With r2SCAN, we obtain for CoLa<sub>6</sub>Zn<sub>2</sub> (P-62m, hexagonal) an electrons per atom (filled shells, La 5d) of 2.5, a band centre from the Fermi level (filled shells, La 5d) of -1.17 eV, an electrons per atom (filled shells, La 4f) of 0.1, a band centre from the Fermi level (filled shells, La 4f) of -0.90 eV, an electrons per atom (filled shells, Co 3d) of 7.9 and a band centre from the Fermi level (filled shells, Co 3d) of -1.51 eV. With r2SCAN, we obtain for Ba<sub>2</sub>BiO<sub>6</sub>Sc (Fm-3m, cubic) a mean Bader charge (Ba) of 1.59 e, a mean Bader charge (Bi) of 2.61 e, a mean Bader charge (Sc) of 2.10 e and a mean Bader charge (O) of -1.32 e. With r2SCAN+rVV10, we obtain for AsS<sub>2</sub>Te<sub>3</sub>Y<sub>6</sub> (C2/m, monoclinic) a permittivity at 633 nm (ε1) of -0.73 and a permittivity at 633 nm (ε2) of 11. Calculations on LaMg3In2 (C2/m) with r2SCAN yield a shear modulus of 26.6 GPa, a Young's modulus of 67.0 GPa, a Poisson ratio of 0.26, a density of 4.77 g/cm³, a hydrostatic bulk modulus of 45.1 GPa and a universal anisotropy index of 1.2. Calculations on Ca<sub>2</sub>Cl<sub>2</sub>CuO<sub>10</sub>Se<sub>4</sub> (P-1, triclinic) with r2SCAN+U yield a largest spin moment within a sphere of 0.71 μB. With r2SCAN+rVV10, we obtain for AmCsMnSe<sub>3</sub> (Cmcm, orthorhombic) a field gradient Vzz (Cs) of 4.30 ×10²¹ V/m², a field gradient's asymmetry (Cs) of 0.53, a quadrupole coupling size (Cs) of 0.357 MHz, a highest NQR line (Cs) of 0.074 MHz, a field gradient Vzz (Mn) of -3.32 ×10²¹ V/m² and a field gradient's asymmetry (Mn) of 0.66. Calculations on CoGe<sub>2</sub>Sc<sub>2</sub> (C2/m, monoclinic) with r2SCAN yield a nearest neighbours (Co–Ge) of 2.31 Å and a nearest neighbours (Sc–Ge) of 2.73 Å. With r2SCAN + SOC, we obtain for CoFeNiV (Pmmm, orthorhombic) a spin magnetisation of 0.48 T. With r2SCAN, we obtain for CeOs2 (Fd-3m) an absorption of a small sphere in water (400 to 700 nm) of 10 μm²/μm³ and an absorption of a small sphere in water (700 to 1350 nm) of 2.8 μm²/μm³. Calculations on AlGaK<sub>2</sub>Te<sub>4</sub> (I-4, tetragonal) with r2SCAN+rVV10 shifted to the HSE06 gap yield a calculated onset above band gap of 0.29 eV, an onset of direct absorption at 10 per μm of 3.04 eV, a direct absorption at 589 nm of 0.00 per μm and an efficiency of an ideal solar cell 0.5 μm thick by direct absorption of 8.8 %. Calculations on Cl<sub>9</sub>CrCu<sub>2</sub>K<sub>3</sub> (P-3m1, trigonal) with r2SCAN+U yield a formation energy of -1.50 eV/atom. With r2SCAN, we obtain for AlO<sub>8</sub>Si<sub>3</sub>Tl (P-1, triclinic) an electron mass (at 11° from a) of 0.61 m_e, an electron mass (at 18° from b) of 2.2 m_e and an electron mass (at 17° from the normal to the ab plane) of 4.3 m_e. With r2SCAN+U, we obtain for alpha-VO(TeO3) (P21/c) an elastic constant (C11) of 114 GPa, an elastic constant (C12) of 35.4 GPa, an elastic constant (C13) of 51.6 GPa, an elastic constant (C22) of 118 GPa, an elastic constant (C23) of 58.1 GPa and an elastic constant (C33) of 226 GPa. Calculations on BSe (Fmm2) with r2SCAN+rVV10 shifted to the HSE06 gap yield a refractive index at long wavelengths of 2.53, an electronic permittivity of 6.40, a refractive index at 589 nm of 2.63, a birefringence at long wavelengths of 0.412, a birefringence at 589 nm of 0.457 and a Abbe number of 21. Calculations on paulmooreite (As<sub>2</sub>O<sub>5</sub>Pb<sub>2</sub>) with r2SCAN yield an electrons per atom (filled shells, As 4p) of 1.8, a band centre from the valence band top (filled shells, As 4p) of -3.85 eV, an electrons per atom (filled shells, O 2p) of 4.9 and a band centre from the valence band top (filled shells, O 2p) of -3.12 eV. With r2SCAN, we obtain for Ba<sub>2</sub>In<sub>15</sub>Sn<sub>2</sub> (R-3m, rhombohedral) a unscreened plasma energy of free electrons of 4.10 eV, a lowest plasmon of 10.78 eV, a plasmonic quality −ε1/ε2 at 633 nm of 1.1, a sunlight absorbed by an opaque piece of 19 %, a daylight through a 10 nm film of 14 % and a width of hyperbolic range of 0.00 eV.